First-principles data

compound & space group & case & functional & net spin within the atom's Voronoi cell [electrons] \\
\hline
monoclinic HfO2 & P21/c & C on O's site next to Ta on Hf's site, charge +2, spin 1/2, on the O site with 3 Hf at a mean 2.08 Å, about C1 symmetry, nucleus: Hf with 7 O at 2.03 to 2.24 Å, 3.11 Å from the atom with the most spin & DD-PBE0 on HSE06 geometries & 0.010 \\
4H-SiC & P63mc & As on Si's site next to Ti on Si's site, 4H polytype, charge 0, spin 1/2, on the hexagonal site of Si and the quasi-cubic site of Si, about Cs symmetry, nucleus: Si with 4 C at 1.85 to 1.91 Å, 2.96 Å from the atom with the most spin, mean of 2 alike & r2SCAN on HSE06 geometries & 0.008 \\